| compound | system | method | remark | result |
|---|---|---|---|---|
| low-density a-InGaZnO4 model with ρ = 5.53 g·cm⁻³ | O atom (bonded to 1 In, 2 Ga and 1 Zn; 3.85 Å from the defect) at an O vacancy (charge +2; the missing O was bonded to 1 In and 2 Ga; nearest metals In at 2.3 Å, Ga at 2.5 Å, Zn at 2.9 Å, Ga at 3.1 Å and Ga at 3.5 Å) | LAK on r2SCAN geometries | such values missed their lab check; a learned potential made the glass | quadrupole coupling C_Q of ¹⁷O 2.32 MHz |
| amorphous Ga-Zn-O with Ga:Zn = 1:5 | O atom (neighbours Zn at 1.93 Å (which has 4 O), Zn at 1.95 Å (3 O), Ga at 1.96 Å (4 O), Zn at 1.97 Å (4 O); 2.86 Å from the defect) at an O vacancy (charge +2; the missing O was bonded to 4 Zn; nearest metals Zn at 2.4 Å, Zn at 2.5 Å, Zn at 2.5 Å, Zn at 2.7 Å and Zn at 3.6 Å) | HSE06 on r2SCAN geometries | such values missed their lab check; a learned potential made the glass | quadrupole coupling C_Q of ¹⁷O 2.34 MHz; field-gradient asymmetry η 0.42 |
| amorphous In-Ga-Zn oxide (In:Ga:Zn = 1:2:1) | O atom (bonded to 3 Ga at 1.83 to 2.03 Å), defect-free, quenched sample 2 | HSE06 on r2SCAN geometries | such values missed their lab check; a learned potential made the glass | quadrupole coupling C_Q of ¹⁷O 5.45 MHz |
| amorphous In-Zn-O with In:Zn = 1:3 | O atom (of a hydroxyl; neighbours Zn at 1.98 Å (which has 4 O), Zn at 2.05 Å (4 O), Zn at 2.21 Å (4 O); H at 0.969 Å; 0.97 Å from the defect) at interstitial H (charge +1; as a hydroxyl; nearest metals Zn at 2.4 Å, Zn at 2.4 Å, Zn at 2.5 Å, Zn at 2.9 Å and Zn at 2.9 Å) | r2SCAN meta-GGA | such values missed their lab check; a learned potential made the glass | quadrupole coupling C_Q of ¹⁷O -6.02 MHz; field-gradient asymmetry η 0.67 |
| amorphous phase of In-Ga-Zn-O with 10:1:1 cation stoichiometry | O atom (bonded to 4 In at 2.09 to 2.46 Å), pristine, quenched model 1 | r2SCAN meta-GGA | such values missed their lab check; a learned potential made the glass; the sign means little, as η is near 1 | quadrupole coupling C_Q of ¹⁷O 2.24 MHz; field-gradient asymmetry η 0.98 |
| amorphous phase of In-Ga-Zn-O with 2:1:1 cation stoichiometry | O atom (bonded to 2 In and 2 Ga; 3.92 Å from the defect) at an O vacancy holding one H (charge -1; as H on metal; the missing O was bonded to 3 In and 1 Zn; nearest metals Ga at 1.6 Å, In at 1.7 Å, In at 2.4 Å, Zn at 3.0 Å and In at 3.6 Å) | r2SCAN meta-GGA | such values missed their lab check; a learned potential made the glass; metals trap two of the electrons, and in HSE06 such forms are almost never as stable as charge +1 | quadrupole coupling C_Q of ¹⁷O -2.61 MHz; field-gradient asymmetry η 0.53 |
| amorphous Ga-Zn-O with Ga:Zn = 1:2 | O atom (bonded to 1 Ga and 3 Zn at 1.88 to 2.18 Å), pristine, quenched model 1 | HSE06 on r2SCAN geometries | such values missed their lab check; a learned potential made the glass | quadrupole coupling C_Q of ¹⁷O -2.46 MHz |
| amorphous In-Zn-O with In:Zn = 1:1 | O atom (bonded to 1 In and 2 Zn; 3.49 Å from the defect) at interstitial H (charge -1; as a hydroxyl; nearest metals Zn at 2.5 Å, Zn at 2.6 Å, Zn at 2.7 Å, In at 2.8 Å and Zn at 3.0 Å) | LAK on r2SCAN geometries | such values missed their lab check; a learned potential made the glass; it may ionize in a larger cell; metals trap two of the electrons, and in HSE06 such forms are almost never as stable as charge +1; includes a lasting rearrangement of the glass | quadrupole coupling C_Q of ¹⁷O 5.19 MHz |
| amorphous phase of In-Ga-Zn-O with 3:1:2 cation stoichiometry | O atom (bonded to 2 In and 1 Ga; to 3 In and 1 Ga without the defect; 3.64 Å from the defect) at interstitial H (charge -1; as a hydroxyl; nearest metals Zn at 2.2 Å, In at 2.4 Å, In at 2.6 Å, In at 2.7 Å and Ga at 3.0 Å) | r2SCAN meta-GGA | such values missed their lab check; a learned potential made the glass; metals trap two of the electrons, and in HSE06 such forms are almost never as stable as charge +1 | quadrupole coupling C_Q of ¹⁷O 4.83 MHz; field-gradient asymmetry η 0.27 |